Computed values

Formula & Space group & Case & Method & Remark & Result \\
\hline
ZrC (zirconium carbide) & Fm$\bar{3}$m, cubic & solute Pd atoms, Δμ$_{i}$ ≤ 0 and vacancy E$_{f}$ ≥ 0 as the only bounds on the rich limits, no limits from other compounds & r2SCAN & not checked against measurements & equilibrium E$_{a}$ for interstitial diffusion from the ground-state site, Zr-rich 5.62 eV; equilibrium E$_{a}$ for interstitial diffusion from the ground-state site, C-rich 4.48 eV \\
NiSi$_{2}$ (nickel silicide) & Fm$\bar{3}$m, cubic & solute W atoms, Δμ$_{i}$ ≤ 0 and vacancy E$_{f}$ ≥ 0 as the only bounds on the rich limits, no limits from other compounds & PBEsol on r2SCAN geometries & not checked against measurements & equilibrium E$_{a}$ for interstitial diffusion from the ground-state site, Ni-rich 5.45 eV; equilibrium E$_{a}$ for interstitial diffusion from the ground-state site, Si-rich 5.45 eV \\
WN (tungsten nitride) & Pm$\bar{3}$m, cubic & solute Re atoms, Δμ$_{i}$ ≤ 0 and vacancy E$_{f}$ ≥ 0 as the only bounds on the rich limits, no limits from other compounds & RPBE on r2SCAN geometries & not checked against measurements & equilibrium E$_{a}$ for interstitial diffusion from the ground-state site, W-rich 5.92 eV; equilibrium E$_{a}$ for interstitial diffusion from the ground-state site, N-rich 6.39 eV \\
Ta$_{4}$N$_{5}$ (tantalum nitride) & I4/m, tetragonal & solute Mo atoms, Δμ$_{i}$ ≤ 0 and vacancy E$_{f}$ ≥ 0 as the only bounds on the rich limits, no limits from other compounds & r2SCAN & not checked against measurements & equilibrium E$_{a}$ for interstitial diffusion from the ground-state site, Ta-rich 5.16 eV; equilibrium E$_{a}$ for interstitial diffusion from the ground-state site, N-rich 7.12 eV \\
HfC & Fm-3m & dissolved Si, rich limits set by the pure elements or spontaneous vacancies, ignoring other compounds & optB86b-vdW on r2SCAN geometries & not checked against measurements & equilibrium E$_{a}$ for interstitial diffusion from the ground-state site, Hf-rich 6.27 eV; equilibrium E$_{a}$ for interstitial diffusion from the ground-state site, C-rich 4.85 eV \\
RhSi (rhodium silicide) & Pnma, orthorhombic & solute Cd atoms, Δμ$_{i}$ ≤ 0 and vacancy E$_{f}$ ≥ 0 as the only bounds on the rich limits, no limits from other compounds & optB86b-vdW on r2SCAN geometries & not checked against measurements & equilibrium E$_{a}$ for interstitial diffusion from the ground-state site, Rh-rich 4.48 eV; equilibrium E$_{a}$ for interstitial diffusion from the ground-state site, Si-rich 4.37 eV \\
NbSi2 & P6222 & dissolved Mn, rich limits set by the pure elements or spontaneous vacancies, ignoring other compounds & PBEsol on r2SCAN geometries & not checked against measurements & equilibrium E$_{a}$ for interstitial diffusion from the ground-state site, Nb-rich 3.02 eV; equilibrium E$_{a}$ for interstitial diffusion from the ground-state site, Si-rich 4.29 eV \\
TiB$_{2}$ (titanium boride) & P6/mmm, hexagonal & solute Li atoms, Δμ$_{i}$ ≤ 0 and vacancy E$_{f}$ ≥ 0 as the only bounds on the rich limits, no limits from other compounds & RPBE on r2SCAN geometries & not checked against measurements; may not be converged with the cell's size; this route is in doubt & equilibrium E$_{a}$ for interstitial diffusion from the ground-state site, Ti-rich 3.64 eV; equilibrium E$_{a}$ for interstitial diffusion from the ground-state site, B-rich 6.75 eV \\
Ni$_{2}$Si (nickel silicide) & Pnma, orthorhombic & solute Be atoms, Δμ$_{i}$ ≤ 0 and vacancy E$_{f}$ ≥ 0 as the only bounds on the rich limits, no limits from other compounds & optB86b-vdW on r2SCAN geometries & not checked against measurements & equilibrium E$_{a}$ for interstitial diffusion from the ground-state site, Ni-rich 3.89 eV; equilibrium E$_{a}$ for interstitial diffusion from the ground-state site, Si-rich 2.59 eV \\
Ni3Si & Pm-3m & dissolved Nb, rich limits set by the pure elements or spontaneous vacancies, ignoring other compounds & RPBE on r2SCAN geometries & not checked against measurements; a lower, disordered structure isn't counted; this route is in doubt & equilibrium E$_{a}$ for interstitial diffusion from the ground-state site, Ni-rich 6.08 eV; equilibrium E$_{a}$ for interstitial diffusion from the ground-state site, Si-rich 4.85 eV \\
VN & P-6m2 & dissolved Sn, rich limits set by the pure elements or spontaneous vacancies, ignoring other compounds & PBEsol on r2SCAN geometries & not checked against measurements & equilibrium E$_{a}$ for interstitial diffusion from the ground-state site, V-rich 11.19 eV; equilibrium E$_{a}$ for interstitial diffusion from the ground-state site, N-rich 13.95 eV \\
Ta$_{2}$C (tantalum carbide) & P$\bar{3}$m1, trigonal & solute Pt atoms, Δμ$_{i}$ ≤ 0 and vacancy E$_{f}$ ≥ 0 as the only bounds on the rich limits, no limits from other compounds & optB86b-vdW on r2SCAN geometries & not checked against measurements; this route is in doubt & equilibrium E$_{a}$ for interstitial diffusion from the ground-state site, Ta-rich 6.37 eV; equilibrium E$_{a}$ for interstitial diffusion from the ground-state site, C-rich 7.37 eV \\